DFT results

ZrTi2PbO6 (space group Fm-3m), external pressure of 8 GPa by MACE-MPA-0 (machine-learned potential) → volume per atom 12 Å^3/atom
ZrPt3TeSe7 (space group P3m1), external pressure of 1 GPa by r2SCAN+D3(BJ) → a 3.773 Å, lattice constant c 21.47 Å, crystallographic density D_x 8.514 g/cm^3, average nearest-neighbor distance 2.574 Å, shortest Se–neighbor distance in the first coordination shell 2.515 Å, first-shell Se bond distance (max.) 2.690 Å
HfZrSnS6 (space group P3m1) by GGA-PBEsol → formation energy from the elements -0.9 eV/atom
Cd4BeS5 (space group R3m) by r2SCAN meta-GGA → electron band mass 0.19 m₀
Ni4B (space group R-3m) by MS-B86bl → maximum local spin moment 0.620 μ_B
PbSnAlKO6 (space group R3) by SCAN → calculated minimum direct energy gap 0.863 eV
RbCuScF6 (space group P312) by PBEsol+DMFT → calculated band gap 6.4 eV
PtSn4-type Sn4Ir, [001] axis strained by +2%, remaining dimensions unchanged by GGA-PBEsol (remark: doubtful) → average DOS within approximately ±0.2 eV of the Fermi level 0.427 states/eV per atom, elastic strain energy 4.342 meV atom⁻¹
SnGe2Si2 (space group Imm2), +3% uniaxial strain along [100] by GGA-PBEsol → average DOS within approximately ±0.2 eV of the Fermi level 0.051 states/eV per atom, elastic strain energy 6.865 meV atom⁻¹, axial stress under uniaxial loading (tensile positive) 3.098 GPa
Al2Mg3P4 (space group C2/c) by GGA-PBEsol → transverse wave speed c_T in a polycrystalline solid 3.539 km/s, Debye temperature from elastic constants 436.2 K
Ru5Ta4 (space group I4/mmm) by PET-OMat-S (machine-learned potential) → formation energy from the elements -0.2 eV/atom
VMo5Ge2 (space group P-4m2) by GGA-PBEsol → average DOS within approximately ±0.2 eV of the Fermi level 0.503 states/eV per atom